Computed values

## gaseous Ta(NMe2)5⁺, doublet, cation of: pentakis(dimethylamido)tantalum (PDMAT)
ωB97X-D3(BJ) results
length of the shortest bond between central Ta and ligand N: 1.965 Å
largest Ta–N separation between centre and ligand: 2.323 Å
smallest N–Ta–N bond angle: 79 deg
largest N–Ta–N bond angle: 172 deg

## gaseous Ta(NtBu)(NEtMe), name: (tert-butylimido)(ethylmethylamido)tantalum
ωB97X-D3(BJ) results
length of the shortest bond between central Ta and ligand N: 1.743 Å
largest Ta–N separation between centre and ligand: 1.941 Å
θ(N–Ta–N): 107 deg

## gaseous Ta(NEtMe)5
PBE0-D3(BJ) results
shortest Ta-N bond length (center to ligand): 1.977 Å
maximum Ta-N distance between the central atom and its ligands: 2.040 Å
IAO atomic charge at the Ta center: 1.52 e
QTAIM atomic charge q(Ta) at the central atom: 2.68 e

## gaseous Ta(NtBu)(NH2)2⁺, singlet, cation of: diamido(tert-butylimido)tantalum
ωB97X-D3(BJ) results
length of the shortest bond between central Ta and ligand N: 1.725 Å
largest Ta–N separation between centre and ligand: 1.947 Å
smallest N–Ta–N bond angle: 104 deg
largest N–Ta–N bond angle: 112 deg

## gaseous Ta(NtBu)(NMe2)3, name: (tert-butylimido)tris(dimethylamido)tantalum
ωB97X-D3(BJ) results
length of the shortest bond between central Ta and ligand N: 1.771 Å
largest Ta–N separation between centre and ligand: 2.004 Å
smallest N–Ta–N bond angle: 109 deg
largest N–Ta–N bond angle: 110 deg